{"formula": "amorphous In-Ga-Zn oxide (In:Ga:Zn = 1:3:2)", "case": "O atom (bonded to 1 In and 2 Ga; 3.07 Å from the defect) at interstitial H (charge -1; as a hydroxyl; nearest metals Ga at 2.4 Å, In at 2.7 Å, In at 2.8 Å, Ga at 3.1 Å and Zn at 3.4 Å)", "xc": "r2SCAN", "remark": "not checked against measurements; a learned potential made the glass; metals trap two of the electrons, and in HSE06 such forms are almost never as stable as charge +1; without the cell's charged background, about 0.2 eV higher per unit of positive charge; with the core hole its sign may differ", "O 1s XPS binding energy shift (initial-state approximation) referenced to the mean of all O sites in the defect-free film [eV]": 0.03, "initial-state O 1s core-level binding energy shift relative to the same atom in the defect-free structure [eV]": 0.00}
{"formula": "WSi2", "sg": "I4/mmm", "case": "C11b structure, under a constant hydrostatic tension of 2 GPa, in shear on (110) along [1-11], other stresses relaxed, stress and strain counted from the hydrostatic state", "xc": "r2SCAN", "strain enthalpy at 1.4% shear strain [meV atom⁻¹]": 1.7, "strain enthalpy at 3.5% shear strain [meV atom⁻¹]": 10.4, "strain enthalpy at 7% shear strain [meV atom⁻¹]": 40.8, "strain enthalpy at 10.5% shear strain [meV atom⁻¹]": 89.6, "strain enthalpy at 14% shear strain [meV atom⁻¹]": 153.5, "strain enthalpy at 17.5% shear strain [meV atom⁻¹]": 228.9}
{"formula": "cassiterite (tin dioxide)", "case": "Sn-site Sb neighboring Sn-site In, charge 0, atom: O with 1 Sb at 1.96 Å, 1 Sn at 2.06 Å and 1 In at 2.19 Å, 2.0 Å from the defect", "xc": "HSE06 ΔSCF on r2SCAN geometries", "remark": "such values missed their lab check", "O 1s core-level shift (CLS) referenced to the ideal bulk crystal [eV]": 0.06}
{"formula": "gas-phase reaction Zn(C2H5)I → ZnI + C2H5", "xc": "a collision-limit estimate on ωB97M(2)//PBE0-D3(BJ) with Lindemann falloff", "remark": "not checked against measurements", "log10 of the upper limit to the rate constant in s⁻¹ at 300 °C in 100 Pa of N2": -7.8}